First-principles data

## orthorhombic CaGe [Cmcm, orthorhombic]
r2SCAN results
temperature coefficient of resistance (TCR) at 300 K: 0.36 % per K
resistivity ρ at T = 77 K: 5.5 uOhm cm
electrical resistivity ρ at 300 K of a 8 nm wire oriented along the most favourable of the three axes: 43 uOhm cm
current-weighted average electron MFP ⟨ℓ⟩ at 300 K: 9.4 nm
Drude lifetime τ_D at T = 300 K: 15 fs
electronic thermal conductivity from the Wiedemann–Franz law at 300 K: 20 W m⁻¹ K⁻¹

## hexagonal Sc5Ge3 [P63/mcm, hexagonal]
r2SCAN results
temperature coefficient of resistance (TCR) at 300 K: 0.38 % per K
resistivity ρ at T = 77 K: 11 uOhm cm
electrical resistivity ρ at 300 K of a 8 nm wire oriented along the most favourable of the three axes: 110 uOhm cm
current-weighted average electron MFP ⟨ℓ⟩ at 300 K: 4.7 nm
Drude lifetime τ_D at T = 300 K: 19 fs
electronic thermal conductivity from the Wiedemann–Franz law at 300 K: 8.5 W m⁻¹ K⁻¹